Q: What does DFT-r2SCAN give for Al–La–Hf–O–N glass (14.6 at.% Al, 13.4 at.% La, 12.6 at.% Hf, 44 at.% O and 15.5 at.% N) (remark: a learned potential made the glass)?
A: The ε_s is 19.042.

Q: What does DFT-r2SCAN give for AsS glass (atomic ratio As:S = 16:84) (remark: a learned potential made the glass)?
A: The ε_s is 5.547.

Q: What does DFT-r2SCAN give for BN:H glass (47 at.% B, 30 at.% N and 23 at.% H, 2.021 g/cc) (remark: a learned potential made the glass)?
A: The ε_s is 6.012.

Task: estimate the DFT-r2SCAN result for amorphous Hf90Si10 oxide (remark: a learned potential made the glass).
Answer: ε_s 17.283

Task: estimate the DFT-r2SCAN result for Sn–Zn–In–O glass (16.4 at.% Sn, 16 at.% Zn, 7.6 at.% In and 60.1 at.% O) (remark: a learned potential made the glass).
Answer: ε_s 14.890

Q: What does DFT-r2SCAN give for Ta–Ti–Ge–O glass (14.2 at.% Ta, 11.8 at.% Ti, 5 at.% Ge and 69 at.% O) (remark: a learned potential made the glass)?
A: The ε_s is 17.182.

Task: estimate the DFT-r2SCAN result for Ta–Hf–O glass (17.4 at.% Ta, 13.1 at.% Hf and 69.6 at.% O) (remark: a learned potential made the glass).
Answer: ε_s 17.106

Task: estimate the DFT-r2SCAN result for Si–B–O glass (24.9 at.% Si, 10.2 at.% B and 65 at.% O) (remark: a learned potential made the glass).
Answer: ε_s 3.660

Task: estimate the DFT-r2SCAN result for Ta–Ge–W–O glass (11.5 at.% Ta, 9.2 at.% Ge, 8 at.% W and 71.3 at.% O) (remark: a learned potential made the glass).
Answer: ε_s 10.881

Q: What does DFT-r2SCAN give for AsSeS glass (atomic ratio As:Se:S = 39:21:40) (remark: a learned potential made the glass)?
A: The ε_s is 8.832.

Task: estimate the DFT-r2SCAN result for Ta–Si–O glass (24 at.% Ta, 5.3 at.% Si and 70.7 at.% O) (remark: a learned potential made the glass).
Answer: ε_s 13.859

Q: What does DFT-r2SCAN give for InGeAsSe glass (atomic ratio In:Ge:As:Se = 14:25:20:41) (remark: a learned potential made the glass)?
A: The ε_s is 20.472.

Q: What does DFT-r2SCAN give for Hf–La–Ba–O glass (21.5 at.% Hf, 10.9 at.% La, 4 at.% Ba and 63.5 at.% O) (remark: a learned potential made the glass)?
A: The ε_s is 21.862.

Q: What does DFT-r2SCAN give for B–Mg–Si–O–N glass (22.9 at.% B, 13.4 at.% Mg, 6.9 at.% Si, 47.1 at.% O and 9.7 at.% N) (remark: a learned potential made the glass)?
A: The ε_s is 6.282.

Task: estimate the DFT-r2SCAN result for Ge–Zn–B–O glass (15.9 at.% Ge, 14.7 at.% Zn, 9.1 at.% B and 60.2 at.% O) (remark: a learned potential made the glass).
Answer: ε_s 8.414

Task: estimate the r2SCAN+rVV10 result for amorphous As21Sb16Se50Te13 (remark: a learned potential made the glass).
Answer: ε(0) 22.7

Q: What does DFT-r2SCAN give for Sn–Zn–Hf–O glass (24.2 at.% Sn, 9.9 at.% Zn, 2.6 at.% Hf and 63.4 at.% O) (remark: a learned potential made the glass)?
A: The ε_s is 16.490.

Task: estimate the DFT-r2SCAN result for Si–Mg–B–O–N glass (16.5 at.% Si, 14.8 at.% Mg, 11 at.% B, 45.1 at.% O and 12.7 at.% N) (remark: a learned potential made the glass).
Answer: ε_s 7.065

Task: estimate the DFT-r2SCAN result for amorphous Ge44Si22Se34 (remark: a learned potential made the glass).
Answer: ε_s 16.707

Task: estimate the DFT-r2SCAN result for Ta–La–O glass (25.4 at.% Ta, 4.5 at.% La and 70.1 at.% O) (remark: a learned potential made the glass).
Answer: ε_s 19.086

Q: What does DFT-r2SCAN give for Zn–Ga–Si–Sn–O glass (16.1 at.% Zn, 9.7 at.% Ga, 8.5 at.% Si, 6 at.% Sn and 59.7 at.% O) (remark: a learned potential made the glass)?
A: The ε_s is 10.143.

Task: estimate the DFT-r2SCAN result for Zn–Sn–W–Ga–O glass (15.1 at.% Zn, 9.2 at.% Sn, 7.4 at.% W, 5.1 at.% Ga and 63.2 at.% O) (remark: a learned potential made the glass).
Answer: ε_s 11.773

Q: What does DFT-r2SCAN give for Ti–Nb–Si–La–O glass (22.4 at.% Ti, 6.5 at.% Nb, 2 at.% Si, 1.6 at.% La and 67.5 at.% O) (remark: a learned potential made the glass)?
A: The ε_s is 26.928.

Task: estimate the DFT-r2SCAN result for Hf–Zr–Sc–Ti–O glass (19.5 at.% Hf, 6.5 at.% Zr, 5.5 at.% Sc, 2.7 at.% Ti and 65.8 at.% O) (remark: a learned potential made the glass).
Answer: ε_s 20.735

Task: estimate the DFT-r2SCAN result for amorphous Ti54Ta46 oxide (remark: a learned potential made the glass).
Answer: ε_s 23.538

Q: What does DFT-r2SCAN give for amorphous Ta59Si31Sr10 oxide (remark: a learned potential made the glass)?
A: The ε_s is 12.163.

Task: estimate the DFT-r2SCAN result for amorphous Al54Lu46 oxynitride with 19% N (remark: a learned potential made the glass).
Answer: ε_s 11.709

Q: What does DFT-r2SCAN give for Ti–Ta–Al–O glass (17 at.% Ti, 11.5 at.% Ta, 3.5 at.% Al and 68 at.% O) (remark: a learned potential made the glass)?
A: The ε_s is 19.135.

Task: estimate the DFT-r2SCAN result for In–Sn–Ga–O glass (21.9 at.% In, 11.3 at.% Sn, 4.5 at.% Ga and 62.3 at.% O) (remark: a learned potential made the glass).
Answer: ε_s 14.983

Q: What does DFT-r2SCAN give for Si–Mg–O–N glass (27.9 at.% Si, 13.8 at.% Mg, 35.6 at.% O and 22.7 at.% N) (remark: a learned potential made the glass)?
A: The ε_s is 7.954.

Task: estimate the DFT-r2SCAN result for In–Zn–Sn–O glass (22.5 at.% In, 9.2 at.% Zn, 8.4 at.% Sn and 59.8 at.% O) (remark: a learned potential made the glass).
Answer: ε_s 15.543

Q: What does DFT-r2SCAN give for Si–Mg–O glass (27.3 at.% Si, 9.1 at.% Mg and 63.6 at.% O) (remark: a learned potential made the glass)?
A: The ε_s is 5.340.